Ca8Y2Ni16GeSi3 (space group P21/c) was studied in r²SCAN, where its calculated bandgap equals 0.0 eV. Within the study of adsorption in BEEF-vdW (on RPBE's structures), Cu5Si(0001) (space group P-62m) is found to have a σ_BEEF-vdW(ΔE_ads(H)) of 0.10 eV, a σ_BEEF-vdW(ΔE_ads(O)) of 0.24 eV and a BEEF-vdW ensemble uncertainty in the adsorption energy difference between H and O of 0.27 eV.